DFT results

At the r2SCAN level, a (011̄3)-oriented surface of platinum indium arsenide (Pt₂In₂As) in #156 (remark: perhaps lowered by a distortion) shows a surface energy of 0.54 J/m². According to HSE06, nitrosonium hexafluorophosphate ((NO)(PF₆)) in #4 has a computed least direct gap of 4.81 eV. At the r2SCAN+rVV10 level, AlSiSe in R-3m shows a shear modulus of 23 GPa and a Young's modulus of 58 GPa. At the r2SCAN+rVV10 level, As1 Ga1 Ge1 in #156 shows a lattice thermal conductivity in its best direction at 300 K by the Boltzmann equation in r2SCAN of 40.68 W/(m K). At the Boltzmann equation in PET-MAD, on a structure that the potential relaxed and DFT didn't level, strontium copper oxide (SrCu₂O₄) in #88 (temperature: 300) shows a mean lattice thermal conductivity at 300 K by the Boltzmann equation in a learned potential of 12.40 W/(m K), a lattice thermal conductivity in its best direction at 300 K by the Boltzmann equation in a learned potential of 12.44 W/(m K), a lattice thermal conductivity in its worst direction at 300 K by the Boltzmann equation in a learned potential of 12.32 W/(m K), a ratio of the best direction's lattice thermal conductivity to the worst's at 300 K by the Boltzmann equation in a learned potential of 1.01, a mean lattice thermal conductivity with one isotope of each element at 300 K by the Boltzmann equation in a learned potential of 12.48 W/(m K) and a mean width of the phonons, as a share of their frequency, at 300 K by the Boltzmann equation in a learned potential of 1.39 %. According to Boltzmann equation in PET-OMat, on a structure that the potential relaxed and DFT didn't, PaVO5 in Pbcm (temperature: 300) has a mean lattice thermal conductivity at 300 K by the Boltzmann equation in a learned potential of 5.77 W/(m K), a lattice thermal conductivity in its best direction at 300 K by the Boltzmann equation in a learned potential of 6.67 W/(m K), a lattice thermal conductivity in its worst direction at 300 K by the Boltzmann equation in a learned potential of 4.76 W/(m K), a ratio of the best direction's lattice thermal conductivity to the worst's at 300 K by the Boltzmann equation in a learned potential of 1.40, a mean lattice thermal conductivity with one isotope of each element at 300 K by the Boltzmann equation in a learned potential of 5.80 W/(m K) and a mean width of the phonons, as a share of their frequency, at 300 K by the Boltzmann equation in a learned potential of 2.19 %. At the r2SCAN level, ordered Ba₀.₅Ca₀.₅Ga₂(202̄3) in #191 shows a surface energy of 0.84 J/m². At the r2SCAN level, Gd3 N12 P3 W2 in #230 (remark: without LO-TO splitting) shows a highest zone-center phonon frequency of 1011 cm⁻¹. According to HSE06, Be3Si3O6N2 in R3 has a computed band gap of 6.76 eV. At the HSE06 level, Nb1 Si1 Ta1 Te4 in #4 shows a computed band gap of 0.31 eV. At the r2SCAN level, rock-salt YN in Fm-3m (temperature: 300, carriers: holes, doping: 19) shows a mobility of holes at 300 K by AMSET along the second-best axis of 126 cm²/(V s), a share of polar phonons in the pure crystal's scattering of holes at 300 K of 95 %, a rate at which polar phonons scatter holes in the pure crystal at 300 K of 22.9 per ps, a mobility with 10¹⁹ holes per cm³ at 300 K by AMSET of 100 cm²/(V s), a conductivity with 10¹⁹ holes per cm³ at 300 K by AMSET of 160 S/cm and a peak power factor with holes at 300 K by AMSET along the best axis of 10.5 μW/(cm K²). At the r2SCAN level, francium cesium selenide (Fr₂Cs₂Se) in #166 shows a computed band gap of 0.00 eV. At the HSE06 level, As1 S2 W1 in #143 shows a computed band gap of 1.26 eV. At the DD-RSH-CAM with spin-orbit coupling level, GeOsSe in Pmn21 shows a computed band gap of 0.88 eV. According to r2SCAN, WOs₃ intermetallic in #194 has a formation energy of -0.05 eV per atom. At the r2SCAN level, protactinium iron phosphide (PaFe₄P₁₂) in #204 shows a largest atomic moment of 0.77 μB, a magnetisation of 0.05 T and a lead of parallel spins over the best other order of 5 meV per magnetic atom. According to r2SCAN+rVV10, ordered Mg₀.₇₅Cd₀.₂₅Sb₂ in #21 has a lattice thermal conductivity in its best direction at 300 K by the Boltzmann equation in r2SCAN of 2.89 W/(m K). At the r2SCAN level, a (2 1 1)-oriented surface of TcBe₃ intermetallic in #221 shows a surface energy of 2.57 J/m². At the a learned potential, on a structure that the potential relaxed and DFT didn't level, C1 Mo1 N1 Ta1 in #25 shows a volume by a learned potential, on a structure that it relaxed and DFT didn't of 10.48 Å³ per atom, a formation energy by a learned potential, on a structure that it relaxed and DFT didn't of -0.697 eV per atom and an energy above rivals by a learned potential, on a structure that it relaxed and DFT didn't of 27 meV per atom. According to r2SCAN+rVV10, a (2 1 0)-oriented surface of iron hafnium germanide (Fe₂HfGe) in #225 (treated as non-magnetic) has a surface energy of 3.10 J/m². According to r2SCAN with independent particles and HSE06's gap, at long wavelengths, As2 I12 Mg3 in #147 has a long-wave birefringence by independent particles of 0.147 and a long-wave refractive index by independent particles of 2.10. According to r2SCAN, a (3 1 1̄)-oriented surface of gadolinium pyrosilicate (Gd₂Si₂O₇) in #12 has a surface energy of 1.23 J/m². At the r2SCAN+U level, chromium rhodium oxide (Cr₃Rh₂O₁₂) in #14 shows a computed Kane energy of the transition across the least direct gap of 0.00 eV, a computed height of the onset of absorption above the band gap of 0.12 eV, a birefringence at 589 nm of 0.066 and a refractive index at 589 nm of 2.99. According to Boltzmann equation in r2SCAN+U, lanthanum vanadium oxide (La₂VO₅) in #62 (temperature: 600) has a mean width of the phonons, as a share of their frequency, at 600 K by the Boltzmann equation in r2SCAN+U of 9.92 %.